Calculated properties

- Ga3 Pd1 Sc4 in #123, neutral antisite Sc on the Ga sublattice (Sc_{Ga}) (site 2 of 2), supercell size: 32 atoms, reference: pure elements: DFT (PBEsol) E_f 1.73 eV
- La1 Rh1 Sr2 in #8, neutral Rh vacancy defect (Vac_{Rh}), supercell size: 36 atoms, reference: pure elements: PET-OMAD-S (machine-learned potential) E_f 0.87 eV
- Pt2 S1 Se5 Ta1 in #156, neutral Pt vacancy defect (Vac_{Pt}) (next to 3 S and 3 Se), supercell size: 36 atoms, reference: pure elements: rVV10 E_f 3.33 eV
- Ga3 Ge1 Sr4 in #25, neutral antisite Ga on the Ge sublattice (Ga_{Ge}), supercell size: 32 atoms, reference: pure elements: hybrid DFT (HSE06) (remark: doubtful: it includes the strain energy of another functional's geometry) E_f 0.59 eV
- MgHf3N4 in Pm-3m, neutral Mg vacancy, 32-atom cell, from the pure elements: DFT (r2SCAN) (remark: doubtful) E_f 1.51 eV
- cesium magnesium bromide (CsMgBr3) in #194, neutral Cs vacancy defect (Vac_{Cs}), supercell size: 30 atoms, reference: pure elements: AM05 (remark: doubtful: it includes the strain energy of another functional's geometry) E_f 4.79 eV
- Al1 Au1 S2 in #84, neutral Au vacancy defect (Vac_{Au}), supercell size: 32 atoms, reference: pure elements: r²SCAN+D3(BJ)-ATM E_f 1.35 eV
- Cd1 Cs1 La1 Te3 in #63, neutral Cd vacancy defect (Vac_{Cd}), supercell size: 36 atoms, reference: pure elements: SevenNet-0 (machine-learned potential) E_f 1.79 eV